Simulation summary

We ran SevenNet-0 (machine-learned potential) on Cu2AlBS4 (I-4) and found that its atomic volume is 16.4 Å³ per atom.

We ran r2SCAN on Y2VBiO8 (I-4m2) and found that its atomic volume is 14.5 Å³ per atom.

We ran sX-LDA on rhombohedral HfO6SiSn2 (R3, No. 146) (biaxially strained by -3% in the (0001) plane) and found that its atomic volume is 14.1 Å³ per atom.

We ran MACE-MPA-0 (machine-learned potential) on trigonal Cd3MgS2Te2 (P3m1, No. 156) and found that its atomic volume is 30.9 Å³ per atom.

When HfTiNS (P63mc) is calculated with MACE-MPA-0 (machine-learned potential), the atomic volume is 13.3 Å³ per atom.

When tetragonal potassium strontium zirconium oxide KSrZr2O6 (P4/mmm, No. 123) is calculated with OFR2, the atomic volume is 14.3 Å³ per atom.

When MgCdHg3S5 (R3m) (-4.5% biaxial strain in the (10-10) plane) is calculated with r2SCAN, the atomic volume is 24.2 Å³ per atom.

When K3YNb2O8 (P-3m1) is calculated with r2SCAN+D3(BJ), the atomic volume is 17.2 Å³ per atom.